BaSrGa2 [P2/m], P-1 ordering, 56% unlike pairs by r2SCAN meta-GGA → mean distance to the nearest neighbour 2.979 Å